{"formula": "ordered Na0.5Li0.5Ta0.5Nb0.5O3", "sg": "C2, monoclinic", "xc": "GGA-PBEsol", "remark": "doubtful", "m_e* [mₑ]": 2.85}
{"formula": "ordered Hf0.25Zr0.25Ti0.5O2", "sg": "Imm2, orthorhombic", "xc": "GGA-PBEsol", "m_e* [mₑ]": 1.17}
{"formula": "CdAlGaS4", "sg": "I-4, tetragonal", "xc": "GGA-PBEsol", "m_e* [mₑ]": 0.23}
{"formula": "Sr3SnHfTiO9", "sg": "Amm2, orthorhombic", "xc": "r²SCAN", "remark": "doubtful", "m_e* [mₑ]": 2.18}
{"formula": "LiO4I", "sg": "I41/a", "case": "sheet, 2 layers", "xc": "r²SCAN+D4", "m_e* [mₑ]": 0.87}
{"formula": "Al8P3As2Sb3", "sg": "Pm", "xc": "r²SCAN", "m_e* [mₑ]": 0.30}
{"formula": "ordered ZnSe0.5Te0.5", "sg": "P3m1, trigonal", "xc": "DFT-LDA", "m_e* [mₑ]": 0.09}
{"formula": "SrHBr", "sg": "P4/nmm, tetragonal", "xc": "PBEsol+D3", "m_e* [mₑ]": 0.49}
{"formula": "ordered In0.8Al0.2As0.4P0.4Sb0.2", "sg": "C2, monoclinic", "xc": "PBEsol+D3", "m_e* [mₑ]": 0.04}
{"formula": "ZnSnBr6", "sg": "R3, rhombohedral", "xc": "PBE+D3(BJ)", "m_e* [mₑ]": 0.58}
{"formula": "AlB2N3", "sg": "I-4m2, tetragonal", "xc": "GGA-PBEsol", "remark": "doubtful", "m_e* [mₑ]": 0.43}
{"formula": "SnPbZr6O8F12", "sg": "F-43m, cubic", "xc": "GGA-PBEsol", "m_e* [mₑ]": 1.02}
{"formula": "GaAl4P5", "sg": "I-4", "xc": "GGA-PBE", "remark": "doubtful", "m_e* [mₑ]": 0.34}
{"formula": "Mg3Sn2PbS3Se3", "sg": "Cm, monoclinic", "xc": "r²SCAN", "remark": "doubtful", "m_e* [mₑ]": 0.31}
{"formula": "Mo2S3Se", "sg": "P21/m", "case": "sheet, 1 layer", "xc": "rev-vdW-DF2", "m_e* [mₑ]": 0.53}
{"formula": "ordered ZnSe0.4Te0.6", "sg": "R3m, rhombohedral", "xc": "GGA-PBE", "m_e* [mₑ]": 0.08}
{"formula": "WMo3O12", "sg": "Cm", "case": "sheet, 1 layer", "xc": "DFT-LDA", "m_e* [mₑ]": 0.42}
{"formula": "stolzite (PbWO4)", "xc": "GGA-PBE", "m_e* [mₑ]": 0.96}
{"formula": "Li2InGaO4", "sg": "P-3m1", "xc": "GGA-PBEsol", "m_e* [mₑ]": 0.31}
{"formula": "Li2CdCl4", "sg": "Fd-3m", "xc": "GGA-PBE", "m_e* [mₑ]": 0.42}
{"formula": "ordered InP0.5As0.5", "sg": "P1, triclinic", "xc": "RPBE", "remark": "doubtful: the gap is so narrow that the bands may be inverted", "m_e* [mₑ]": 0.02}
{"formula": "Ga2AlSb2As", "sg": "Cm, monoclinic", "xc": "r²SCAN", "m_e* [mₑ]": 0.08}
{"formula": "BN", "sg": "P-6m2, hexagonal", "case": "atomically thin sheet, 3L", "xc": "GLLB-SC", "m_e* [mₑ]": 0.54}
{"formula": "Pb3Si2GeCl18", "sg": "R32, rhombohedral", "xc": "PBE+D3(BJ)", "m_e* [mₑ]": 3.84}
{"formula": "ordered HfSe1.5S0.5", "sg": "Cm, monoclinic", "xc": "r²SCAN+rVV10", "remark": "doubtful", "m_e* [mₑ]": 0.47}
{"formula": "ordered YTa0.5Nb0.5O4", "sg": "C2, monoclinic", "xc": "GGA-PBEsol", "m_e* [mₑ]": 3.00}
{"formula": "TiGe2O6", "sg": "C222, orthorhombic", "xc": "GGA-PBEsol", "m_e* [mₑ]": 1.92}
{"formula": "InOBr", "sg": "Pmmn, orthorhombic", "case": "atomically thin sheet, 2L", "xc": "PBE+D3(BJ)", "m_e* [mₑ]": 0.30}
{"formula": "orthorhombic GeS", "sg": "Pnma, orthorhombic", "case": "atomically thin sheet, 4L", "xc": "DFT-LDA", "m_e* [mₑ]": 2.36}
{"formula": "K4ZnPAs", "sg": "R3m, rhombohedral", "xc": "GGA-PBEsol", "m_e* [mₑ]": 0.25}
{"formula": "ordered Mg0.5Zn0.5SiO3", "sg": "R3, rhombohedral", "xc": "PBE+D3", "m_e* [mₑ]": 0.36}
{"formula": "Na3I2Br", "sg": "P-6m2", "xc": "r²SCAN+D4", "m_e* [mₑ]": 0.31}